First-principles data

crystal; symmetry; functional; result; observed
Pt10InPb; Pmmm; DFT (r2SCAN); "a-axis lattice constant 3.949 angstrom; lattice parameter b 4.062 angstrom; cell parameter along the c axis 12.12 angstrom; crystallographic density D_x 19.41 g/cm³; ⟨d_NN⟩ 2.797 angstrom; mean separation ⟨d⟩ between platinum and its 12 closest neighbors 2.839 angstrom"; -
Ti2SnP; P63/mmc; DFT (r2SCAN); "a-axis lattice constant 3.499 angstrom; cell parameter along the c axis 13.61 angstrom; crystallographic density D_x 5.647 g/cm³; ⟨d_NN⟩ 2.536 angstrom; mean separation ⟨d⟩ between phosphorus and its 6 closest neighbors 2.415 angstrom"; -
MoMnFeGa; F-43m; DFT (PBEsol); "a-axis lattice constant 5.794 angstrom; crystallographic density D_x 9.439 g/cm³; ⟨d_NN⟩ 2.509 angstrom; mean separation ⟨d⟩ between iron and its 8 closest neighbors 2.509 angstrom"; -
PdSe2; Pa-3; DFT (PBEsol); "a-axis lattice constant 6.153 angstrom; crystallographic density D_x 7.538 g/cm³; ⟨d_NN⟩ 2.492 angstrom; mean separation ⟨d⟩ between palladium and its 6 closest neighbors 2.571 angstrom"; PdSe2 (distorted pyrite-type orthorhombic, Pbca): density = 6.77 g/cm³